Calculated properties

BaTeS3 in Pnma, N on S's site, site 8d at 0.12 0.51 0.84
functional: HSE06
transition level above valence band (+3/+2): 0.07 eV
transition level below conduction band (+3/+2): 2.61 eV
transition level above valence band (0/-1): 1.15 eV
transition level below conduction band (0/-1): 1.54 eV

B2CS in I-42d, Si_B center
functional: r²SCAN with HSE06 band edges
transition level above valence band (+1/0): 2.15 eV
transition level below conduction band (+1/0): 0.07 eV